DFT results

Mn2CuCoSe4 (P-42m) by WC (remark: doubtful: it includes the strain energy of another functional's geometry) -> energy of mixing from Cu3CoSe4 and Mn3CoSe4 in the P-43m structure -73.20 meV/atom